HSE06 on r²SCAN+rVV10 geometries gives monoclinic (P21/c) ZrO2 with La on 12.5% of the cation sites and compensating vacancies on 3.12% of the O sites (stress-free, one quasi-random Zr28La4O62 cell) (remark: not checked against measurements; the polar phase is strongly distorted) an E − E_Pca2_1 of -20.0 meV per formula unit.
r²SCAN+rVV10 gives MgCp2 adsorbed on Ru(0001), with a full layer of H in fcc hollows (coverage 0.99 per nm², intact) a d_min(C_ads···Ru_surf), nonbonded of 3.60 Å.
rev-vdW-DF2 gives SiHCl(a) → SiCl(a) + H(a) on the Mo(110) facet (remark: not checked against measurements) a ΔEr (each adsorbed species calculated separately) of -0.47 eV.
HSE06 predicts that an Al atom occupying a Si lattice site next to a N vacancy (Al_{Si}–V_{N}) in disilicon dinitride oxide (Si₂N₂O) [Cmc2₁] (charge +1, spin 1/2, about C1 symmetry, nucleus: O with 2 Si at 1.59 to 1.66 Å, 1.59 Å from the atom with the most spin) (remark: this charge is never the stable one; not fully relaxed) has a Fermi contact hyperfine coupling a_iso of ¹⁷O of -26.7 MHz, an anisotropic part b of the ¹⁷O hyperfine interaction (A∥ = a_iso + 2b) of -7.04 MHz, a quadrupolar coupling constant χ of oxygen-17 of -5.64 MHz, a η_EFG of 0.31, a Voronoi atomic spin population ρ of 0.044 electrons and an atomic s spin population ρs (PAW sphere) of 0.003 electrons.
HSE06 on r²SCAN+rVV10 geometries gives B/Lu co-doped zinc-blende AlN (8.33% B and 8.33% Lu, as fractions of cation sites) (stress-free, one quasi-random Al40B4Lu4N48 cell) (remark: this method missed its lab check) a theoretical VBM–CBM gap (counting any defect levels) of 4.09 eV.
ωB97M-V/C-PCM//B3LYP-D4 gives Si-O bond breaking by H2O in the water-solvated SiF₃-OSi(OH)₃ cluster model of SiO₂ (3 further explicit waters, in pure water, associative path) (remark: this method missed its lab check; in ωB97M-V/SMD it lies below a neighboring minimum, so is no barrier from that side) a free energy of the hydrogen-transfer transition state TS2 with respect to the isolated reactants at 25 °C of 13.3 kJ mol⁻¹.
r²SCAN+rVV10 gives the reaction Si-Si + H2 → Si-H + H-Si of one molecule with one Si-Si bond in Si₄₀C₄₄H₆₀ model of a-SiC:H at 42 at% H (at one 2.28 Å bond picked as typical, with the attacked Si bonded to 2 C and 2 Si, and the leaving Si to 3 C and 1 Si at angles of 103°, 112° and 117° to the bond) (remark: this method missed its lab check on reaction energies; the glass is a bond-switching model) a change in Gibbs free energy on reaction at 1 bar per gaseous species and 25 °C of 1.44 eV, a change in Gibbs free energy on reaction at 1 bar per gaseous species and 400 °C of 1.94 eV and a change in Gibbs free energy on reaction at 1 bar per gaseous species and 900 °C of 2.63 eV.
scalar-relativistic r²SCAN predicts that an isolated pair of neutral K and Zr atoms (lowest electronic state found, relative to the separate atoms) (remark: not checked against measurements; r2SCAN's free Zr atom has a configuration that isn't the lowest in CCSD(T)) has an interatomic potential at 1.6 Å of 13.79 eV, an interatomic potential at 1.8 Å of 6.373 eV, an interatomic potential at 2 Å of 2.902 eV, an interatomic potential at 2.2 Å of 1.305 eV, an interatomic potential at 2.4 Å of 0.511 eV and an interatomic potential at 2.6 Å of 0.040 eV.
DD-r²SCAN + one-dimensional multiphonon theory with HSE06 coupling predicts that substitutional Fe (Fe_{Si}) in elemental silicon (Si) (net spin 4 μB at charge 0 and 5 μB at charge -1) (remark: the spin is unsure; from an extrapolated curve; other routes probably dominate; such values missed their lab check badly, and real capture can be far faster) has a direct nonradiative multiphonon hole capture cross section at T = 300 K, initial charge state -1 of 2.4e-18 cm².
LAK on r²SCAN geometries predicts that a Ga atom (neighbours O at 1.84, 1.85, 1.87 and 1.88 Å; nearest metal Ga at 3.07 Å; 3.31 Å from the defect) at an O vacancy (charge +1; the missing O was bonded to 2 In and 1 Ga; nearest metals In at 1.1 Å, In at 2.4 Å, Ga at 2.9 Å, Ga at 3.3 Å and Zn at 3.7 Å) in a-InGaZnO₄ (cooling rate 270 K/ps) (remark: a learned potential made the glass; the structure isn't a minimum in HSE06; this form is never the stable one in HSE06) has a s contribution to the local spin moment in the PAW sphere of 0.002 electrons, a spin-up minus spin-down p occupancy of the atom's PAW sphere of -0.001 electrons and a d-orbital spin population in the atom's PAW sphere of 0.002 electrons.
optB88-vdW//rev-vdW-DF2 predicts that the bond-breaking step that turns adsorbed AlH₂I into adsorbed AlH₂ plus iodine adatom on Al/Rh-terminated RhAl(110) (remark: the same calculation in rev-vdW-DF2 missed its lab check; a bond is so stretched that an adsorbate may be little more than its pieces; the barrier may be far too high, as the path may not begin at the reactant's lowest pose; the saddle is mainly another motion than the bond's breaking) has an activation barrier relative to the adsorbed reactant of 0.51 eV.
LDA gives Sm-doped monoclinic Hf₀.₅Zr₀.₅O₂ (P21/c) with Sm on 18.8% of cation sites and charge-compensating vacancies on 4.69% of O sites (stress-free, one quasi-random Hf13Zr13Sm6O61 cell) a mean strain-clamped static permittivity, electronic plus ionic of 18.0, a minimum principal static dielectric constant (clamped, constant strain) of 15.9, an intermediate principal static dielectric constant at constant strain of 18.6 and a largest principal static dielectric constant at fixed strain of 19.6.
r²SCAN on r²SCAN+rVV10 geometries gives a freestanding (111)-oriented HfO₂ thin film 5 cation layers thick, cut from the ferroelectric orthorhombic Pca2_1 phase (polar axis c, at +3% biaxial strain, with 1 × (OH⁻ added on the positive face and H⁺ added on the negative face) per 48 Å² cell) (remark: not checked against measurements; sensitive to the arrangement of H) an E_vac(P+ face) − E_vac(P− face) of 0.88 eV.
HSE06 predicts that an adatom of O on free-standing monolayer MoS2 (2H) under 2% biaxial compression (remark: such sites, shapes and spins missed their lab check) has an O height above the top atomic layer in charge state -1 of 1.46 Å and an O Bader charge, charge state -1 of -1.27 e.
r²SCAN-D4//ωB97X-D3(BJ) predicts that gaseous Mg(thd)⁻ (singlet, anion of: (2,2,6,6-tetramethyl-3,5-heptanedionato)magnesium) has a relative electronic energy of the triplet (singlet = 0) of 0.13 eV.
r²SCAN + T-matrix and Boltzmann transport predicts that a P atom occupying a B lattice site (P_{B}) in cubic boron nitride (charge +2, no free-carrier scattering, 1e20 defects/cm³) (remark: this method missed its lab check on dopants that give free carriers; the defect's scattering is probably a little low) has a mode-averaged phonon-defect scattering rate at ν = 3 THz of 0.072 ns⁻¹, a mode-averaged phonon-defect scattering rate at ν = 4 THz of 0.25 ns⁻¹, a mode-averaged phonon-defect scattering rate at ν = 6 THz of 1.5 ns⁻¹, a mode-averaged phonon-defect scattering rate at ν = 8 THz of 6.7 ns⁻¹, a mode-averaged phonon-defect scattering rate at ν = 12 THz of 97 ns⁻¹ and a mode-averaged phonon-defect scattering rate at ν = 16 THz of 90 ns⁻¹.